Simulation summary

Within WC, TiPtNi2Si4 (Pm) is found to have a volume of 14 Å³ per atom.